First-principles data

r²SCAN+U run on Cu3Ge2Nb2O12 (space group #12) finished: energy of formation = -1.92 eV/atom
r²SCAN run on Tb4WGa12 (space group Im-3m), elements: metals finished: energy of the cheapest swap of two unlike atoms = 1.63 eV
r²SCAN run on CaZrTeO6 (space group #149) finished: density = 4.78 g/cm³, energy above competing phases = 43 meV/atom, cohesive energy = 5.52 eV/atom
r²SCAN run on WRu(0001) slab (space group #164) (remark: on (0001), next to Ru) finished: barrier to splitting gaseous H2O in r2SCAN = 0.48 eV, barrier to splitting adsorbed H2O in r2SCAN = 0.88 eV, transition-state energy for splitting H2O in r2SCAN = 0.48 eV, energy of H2O's fragments side by side in r2SCAN = -0.67 eV
r²SCAN+U run on MnSb2O6 (space group #150), neutral oxygen vacancy finished: change of the net moment by a vacancy = 0.00 μB
r²SCAN run on NbFeSn (space group Pnma), (010) surface finished: surface energy = 1.52 J/m2
r²SCAN run on LuO(OH) (space group #11) finished: bulk modulus = 127 GPa
HSE run on K2CuZnAlTe4 (space group I222) finished: calculated band gap = 2.56 eV